First-principles data

DFT-PBEsol gives Na3As [P63/mmc] an elastic modulus C44 of 10.29 GPa, a Poisson's ratio (Voigt–Reuss–Hill average) of 0.251, an isotropic aggregate V_P of 4.169 km s⁻¹, a v_t (polycrystal) of 2.405 km s⁻¹ and a Debye temperature Θ_D from the average sound velocity of 273.2 K.
PET-OMAD-S (machine-learned potential) predicts that Cu2TlS2 [I4/mmm] has an elastic modulus C44 of 16.50 GPa, a Poisson's ratio (Voigt–Reuss–Hill average) of 0.324, an isotropic aggregate V_P of 3.204 km s⁻¹, a v_t (polycrystal) of 1.634 km s⁻¹ and a Debye temperature Θ_D from the average sound velocity of 206.9 K.
DFT-PBEsol gives HfSiC2 [P-4m2] an elastic modulus C44 of 18.54 GPa, a Poisson's ratio (Voigt–Reuss–Hill average) of 0.400, an isotropic aggregate V_P of 5.534 km s⁻¹, a v_t (polycrystal) of 2.259 km s⁻¹ and a Debye temperature Θ_D from the average sound velocity of 324.4 K.
PET-OMAD-S (machine-learned potential) gives anti-CdCl2-type Cs2O [R-3m] (at 1.5 GPa) an elastic modulus C44 of 15.30 GPa, a Poisson's ratio (Voigt–Reuss–Hill average) of 0.206, an isotropic aggregate V_P of 2.600 km s⁻¹, a v_t (polycrystal) of 1.583 km s⁻¹ and a Debye temperature Θ_D from the average sound velocity of 169.3 K.